First-principles data

Task: estimate the r²SCAN ΔSCF on r²SCAN+rVV10 geometries result for a surface Pt atom (bonded to 2 H and 9 Pt; 0.1 Å above the adsorbate-free surface's top heavy atom; one of 3 alike) beside reacted trisilylamine (split into H3NSi3 (on Pt) and 6 × H (on Pt)) on clean Pt(111) surface (θ = 0.94 nm⁻²) (remark: its lab check passed, but had no case like this; other products may be lower).
Answer: Pt 4f7/2 binding energy (referenced to the Fermi level, calibrated to one measured line) 71.36 eV, Pt 4f7/2 relative binding energy (substrate line set to zero) 0.30 eV, ΔBE_initial(Pt 4f7/2) vs. substrate peak -0.05 eV and final-state contribution to the Pt 4f7/2 core-level shift relative to the substrate peak 0.35 eV